Simulation summary

SnAu2SrS4(100) surface (I222), 16.2 Å slab | SevenNet-l3i5 (machine-learned potential) | surface energy per unit area: 0.2 J/m^2
FeCo3Pd3 (Imm2), (010) surface, 3.5 Å film | HSE06 (remark: doubtful: it includes the strain energy of another functional's geometry) | surface energy per unit area: 1.7 J/m^2
RhMnSrGe2(100) surface (I-4m2), 8.2 Å slab | PBEsol | surface energy per unit area: 1.4 J/m^2
Be2MgP2(11-20) surface (P-3m1), 12.7 Å slab | HSEsol (remark: doubtful: it includes the strain energy of another functional's geometry) | surface energy per unit area: 1.0 J/m^2
InZn2Sb2(10-11) surface (P-3m1), 13.4 Å slab | HSEsol (remark: doubtful: it includes the strain energy of another functional's geometry) | surface energy per unit area: 0.4 J/m^2
InPtMg2Sr(100) surface (I4mm), 8.7 Å slab | SOGGA (remark: doubtful: it includes the strain energy of another functional's geometry) | surface energy per unit area: 0.9 J/m^2
Pt3LaSb(100) surface (I4mm), 6.2 Å slab | r2SCAN+D3(BJ) | surface energy per unit area: 1.4 J/m^2
AuYMg2(110) surface (Cmcm), 12.1 Å slab | HSE06 (remark: doubtful: it includes the strain energy of another functional's geometry) | surface energy per unit area: 1.1 J/m^2
Mn2Ge(001) surface (I4/mmm), 12.3 Å slab | PBEsol | surface energy per unit area: 1.1 J/m^2
CuRh2W(100) surface (I4/mmm), 9.6 Å slab | PBEsol | surface energy per unit area: 3.0 J/m^2
Ir3MoTi4(100) surface (I4/mmm), 10.9 Å slab | PBEsol | surface energy per unit area: 2.5 J/m^2
Sr3MgIn2 (P4/mmm), (110) surface, 8.6 Å film | HSE06 (remark: doubtful: it includes the strain energy of another functional's geometry) | surface energy per unit area: 0.6 J/m^2